First-principles data

Zr(NEtMe)4 adsorbed on TiN(111), with a full layer of O in the places of the next N, 0.68 intact molecules per nm²; r²SCAN+rVV10 (remark: an idealized termination; a bond of the surface opens); substrate deformation energy E_def,sub 1.48 eV; adsorbate deformation energy 0.78 eV; interaction energy of the strained adsorbate and surface in the distortion/interaction analysis -4.42 eV; E_c^nl contribution to E_ads -0.85 eV
Si2H6 on β-Si3N4(0001) with surface coverages of 6.0 OH/nm² and 6.0 NH/nm², 0.67 intact molecules per nm²; r²SCAN+rVV10 (remark: the surface is metastable, as it has a lower form); substrate deformation energy E_def,sub 0.01 eV; adsorbate deformation energy 0.01 eV; interaction energy of the strained adsorbate and surface in the distortion/interaction analysis -0.40 eV; E_c^nl contribution to E_ads -0.25 eV
thiophene adsorbed on bare NiSi(010), in the setting Pnma, whose b is the shortest axis, coverage 0.89 per nm², intact; r²SCAN+rVV10 (remark: the thin slab distorts; the surface is metastable, as it has a lower form); substrate deformation energy E_def,sub 0.46 eV; adsorbate deformation energy 2.82 eV; interaction energy of the strained adsorbate and surface in the distortion/interaction analysis -5.59 eV; E_c^nl contribution to E_ads -0.52 eV
In(NMe2)3 adsorbed on bare Cu(111), 0.67 intact molecules per nm²; r²SCAN+rVV10; substrate deformation energy E_def,sub 0.75 eV; adsorbate deformation energy 1.05 eV; interaction energy of the strained adsorbate and surface in the distortion/interaction analysis -4.94 eV; E_c^nl contribution to E_ads -1.03 eV
CO adsorbed on Si(111), with one CH3 on each top Si atom, coverage 0.87 per nm², intact; r²SCAN+rVV10; substrate deformation energy E_def,sub 0.00 eV; adsorbate deformation energy 0.00 eV; interaction energy of the strained adsorbate and surface in the distortion/interaction analysis -0.10 eV; E_c^nl contribution to E_ads -0.07 eV; adsorption-induced change in zero-point energy 0.01 eV; highest harmonic wavenumber of the adsorbate 2188 1/cm
Si2Cl6 on an a-Al2O3 surface with an OH density of 7.2 nm⁻², 0.90 intact molecules per nm²; r²SCAN+rVV10 (remark: one small patch, and a learned potential made the glass; the surface is metastable, as it has a lower form; a bond of the surface opens); substrate deformation energy E_def,sub 0.60 eV; adsorbate deformation energy 2.36 eV; interaction energy of the strained adsorbate and surface in the distortion/interaction analysis -4.31 eV; E_c^nl contribution to E_ads -0.61 eV
acetylacetone (enol) adsorbed on Ge(100)-(2×1), with one Cl on each dimer atom, 0.78 intact molecules per nm²; r²SCAN+rVV10; substrate deformation energy E_def,sub 0.00 eV; adsorbate deformation energy 0.01 eV; interaction energy of the strained adsorbate and surface in the distortion/interaction analysis -0.39 eV; E_c^nl contribution to E_ads -0.25 eV
Si(OEt)4 adsorbed on bare Pt(111), 0.94 intact molecules per nm²; r²SCAN+rVV10; substrate deformation energy E_def,sub 0.02 eV; adsorbate deformation energy 0.18 eV; interaction energy of the strained adsorbate and surface in the distortion/interaction analysis -1.75 eV; E_c^nl contribution to E_ads -1.02 eV
SiH3(NMe2) adsorbed on hydroxylated rutile SnO2(110), with 4.7 terminal OH and 4.7 bridging OH per nm², coverage 0.78 per nm², intact; r²SCAN+rVV10; substrate deformation energy E_def,sub 0.68 eV; adsorbate deformation energy 0.10 eV; interaction energy of the strained adsorbate and surface in the distortion/interaction analysis -1.44 eV; E_c^nl contribution to E_ads -0.33 eV
SiH2(NEt2)2 adsorbed on Si0.5Ge0.5(100)-(2×1), with one Cl on each dimer atom, 0.41 intact molecules per nm²; r²SCAN+rVV10 (remark: one random arrangement of the alloy); substrate deformation energy E_def,sub 0.00 eV; adsorbate deformation energy 0.01 eV; interaction energy of the strained adsorbate and surface in the distortion/interaction analysis -0.52 eV; E_c^nl contribution to E_ads -0.39 eV
acetylacetone (enol) adsorbed on Ir(111), with a quarter layer of O in fcc hollows (2×2), coverage 0.98 per nm², intact; r²SCAN+rVV10 (remark: a bond of the surface opens); substrate deformation energy E_def,sub 2.12 eV; adsorbate deformation energy 4.10 eV; interaction energy of the strained adsorbate and surface in the distortion/interaction analysis -7.90 eV; E_c^nl contribution to E_ads -0.71 eV
C2H4 on CH3-passivated amorphous SiO2 with 4.1 Si-bound CH3 groups per square nanometre, 0.69 intact molecules per nm²; r²SCAN+rVV10 (remark: one small patch, and a learned potential made the glass; at best metastable, as a reacted form is lower in r2SCAN+rVV10); substrate deformation energy E_def,sub 0.00 eV; adsorbate deformation energy 0.00 eV; interaction energy of the strained adsorbate and surface in the distortion/interaction analysis -0.32 eV; E_c^nl contribution to E_ads -0.18 eV; adsorption-induced change in zero-point energy 0.03 eV; highest harmonic wavenumber of the adsorbate 3216 1/cm